First-principles data

When cubic CdSe(110) with a Sc<sub>2</sub>C(0001) overlayer is calculated with r2SCAN+rVV10 with HSE06 band edges (remark: this method failed a lab check: a barrier's change between two metals on one substrate), the electron barrier is -0.337 eV and the hole barrier is 1.73 eV. We ran r2SCAN+rVV10 on C2/m BiSe2(10-1) on P4/nbm BaAl2Te4(100) and found that its work of separation is 0.323 J/m², its shortest distance across is 3.19 Å and its interface dipole is 0.240 eV. When Im-3m Nb(100) on I41/amd ThSiO4(110), fit 3 is calculated with r2SCAN+rVV10 (remark: this method failed a lab check: work of separation), the work of separation is 1.62 J/m². We ran r2SCAN+rVV10 on a ZrSi(001)/Bi(01-12) stack, coincidence cell 3 and found that its work of separation is 1.34 J/m², its shortest distance across is 2.84 Å and its contact potential is -0.539 eV. When a TiN(100)/As<sub>2</sub>Te<sub>3</sub>(001) stack is calculated with r2SCAN+rVV10 (remark: this method failed a lab check: work of separation), the work of separation is 0.920 J/m². We ran DFT-r2SCAN on the AuLa/a-SiO<sub>2</sub> interface (remark: a learned potential made the glass) and found that its effective work function is 3.26 eV, its work function of the parted electrode is 2.59 eV and its unrelaxed work of separation is 2.00 J/m². We ran DFT-r2SCAN on LuCoSn in No. 62 and found that its density is 9.84 g/cm³, its energy above competing phases is 5 meV/atom, its cohesive energy is 4.55 eV/atom and its states at Fermi level is 0.57 per eV per atom. When Pnma PtSi(100) on Pm-3m SrTiO3(110), fit 2 is calculated with r2SCAN+rVV10 with HSE06 band edges (remark: this method failed a lab check: a barrier's change between two metals on one substrate), the electron barrier is 0.149 eV and the hole barrier is 3.19 eV. We ran r2SCAN+rVV10 on a Mo(110)/rock-salt NbN(100) stack, coincidence cell 2 and found that its work of separation is 3.50 J/m², its shortest distance across is 2.17 Å and its contact potential is 1.55 eV. We ran r2SCAN+rVV10 with HSE06 band edges on BaZnO<sub>2</sub>(01-12) on a Ge(110) substrate and found that its valence offset (film less substrate) is -3.18 eV and its conduction offset (film less substrate) is 0.127 eV. We ran r2SCAN+rVV10 on an Al(111)/Bi<sub>2</sub>Te<sub>2</sub>S(0001) stack, coincidence cell 2 (remark: this method failed a lab check: work of separation) and found that its work of separation is 0.421 J/m². We ran r2SCAN+rVV10 with HSE06 band edges on ZrS<sub>3</sub>(001) on a SiC(110) [F-43m] substrate and found that its valence offset (film less substrate) is 0.231 eV and its conduction offset (film less substrate) is -0.0263 eV. We ran r2SCAN+rVV10 with HSE06 band edges on P21/m Bi2In4S9(100) on Fd-3m Ge(100), fit 2 and found that its valence offset (film less substrate) is -2.55 eV and its conduction offset (film less substrate) is -0.917 eV. We ran DFT-r2SCAN on V<sub>2</sub>C in No. 60 and found that its energy given off on taking up solid Mg is 0.00 eV per Mg atom and its mass that the first step takes up as Mg is 0.0 %. When Fm-3m HfC(100) on P21 HfZrO4(001) [ferroelectric hafnia (100)] is calculated with r2SCAN+rVV10 with HSE06 band edges (remark: this method failed a lab check: a barrier's change between two metals on one substrate), the electron barrier is 2.15 eV and the hole barrier is 3.57 eV. We ran r2SCAN+rVV10 on a Cu<sub>2</sub>SiSe<sub>3</sub>(010)/ZnTe(110) stack and found that its work of separation is 0.184 J/m², its shortest distance across is 2.40 Å and its interface dipole is 0.196 eV.